Simulation summary

Task: estimate the r2SCAN result for the (100) surface of florenskyite (TiFeP) (top layer Fe, then P).
Answer: work function 4.12 eV

Q: What does r2SCAN give for the (112) surface of tetragonal intermetallic YCoIn₅ [P4/mmm, no. 123] (top layer 2 In, then YCoIn)?
A: The work function is 4.19 eV.

Q: What does r2SCAN give for the (10-11) surface of rhombohedral strontium rhodium oxide (Sr₄RhO₆) [R-3c, no. 167] (top layer Sr, then 2 O)?
A: The work function is 3.15 eV.

Q: What does r2SCAN give for the (010) surface of NiSbTe [Pmn21] (ending in Ni over Te)?
A: The work function is 4.61 eV.

Task: estimate the r2SCAN result for the (210) surface of tetragonal intermetallic La₅Ir₄Sn₁₀ [P4/mbm, no. 127] (top layer Sn (out of LaSn₂), then LaIrSn (out of LaIr₂Sn₂), LaSn, LaSn (out of LaSn₂) and Sn).
Answer: work function 3.96 eV

Task: estimate the r²SCAN+rVV10 result for the (001) surface of CuPt2F12 [P-1] (ending in F over F, F and Pt) (remark: The work function lies outside the usual range, so it may be wrong).
Answer: work function 9.46 eV

Task: estimate the r2SCAN result for the (100) surface of cubic sodium [Im-3m, no. 229] (top layer a half-occupied layer of Na, then Na).
Answer: work function 2.65 eV
As measured, Na (Im-3m) has a work function of 2.75 eV (very pure sample).

Q: What does r2SCAN give for the (10-11) surface of rhombohedral intermetallic Rh₃PdIn₄ [R-3m, no. 166] (top layer Pd, then In)?
A: The work function is 4.29 eV.